With r2SCAN, we obtain for Cu3Au-type VPt3 (-2% uniaxial strain parallel to [111]) a density of states N(E) averaged over approximately EF ± 0.2 eV of 0.930 states/eV per atom, a degree of spin polarisation around EF of 62.08 %, a maximum atom-resolved spin moment of 1.721 Bohr magnetons, an E_strain of 7.019 meV atom⁻¹ and a uniaxial normal stress (compression negative) of -7.732 GPa. Experimentally, unstrained VPt3 (phase not stated) has an ordered moment of 1 μB (for V, 1.7 K, atomically ordered).